Simulation summary

1. hexagonal BaFeO3, germanium-for-iron substitution (Ge_Fe) (site 1 of 2), 1/6 substitution: r²SCAN lattice parameter a 5.643 angstrom, c-axis length 13.77 angstrom, average distance from the impurity site to the 6 nearest atoms 1.928 angstrom, per-atom volume change ΔV/V0 1.407 %
2. tetragonal Mg4Y5Ag (P4/mmm): r²SCAN lattice parameter a 3.777 angstrom, c-axis length 18.81 angstrom